Simulation summary

formula, case, functional, remark, quadrupole coupling C_Q of ¹⁷O [MHz]
low-density amorphous structure of InGaZnO4 at 5.24 grams per cubic centimetre, "O atom (bonded to 2 In and 1 Zn; 2.56 Å from the defect) at an O vacancy (charge 0; the missing O was bonded to 1 In, 1 Ga and 1 Zn; nearest metals Ga at 1.4 Å, Zn at 1.8 Å, In at 2.2 Å, Zn at 3.0 Å and In at 3.5 Å)", HSE06 on r²SCAN geometries, such values missed their lab check; a learned potential made the glass, -5.74